Simulation summary

LAK ΔSCF on r2SCAN geometries run on amorphous InGaZnO4, O atom (of a hydroxyl; neighbours Zn at 2.02 Å (which has 5 O), Zn at 2.14 Å (4 O), In at 2.40 Å (6 O); H at 0.989 Å; 0.99 Å from the defect) at interstitial H (charge -1; as a hydroxyl; nearest metals Zn at 2.4 Å, Zn at 2.4 Å, Zn at 2.5 Å, In at 2.7 Å and Ga at 2.8 Å) (remark: a learned potential made the glass; metals trap two of the electrons, and in HSE06 such forms are almost never as stable as charge +1; includes a lasting rearrangement of the glass; without the cell's charged background, about 0.2 eV higher per unit of positive charge) finished: oxygen 1s core-level binding energy minus its mean value in the film without defects = 0.91 eV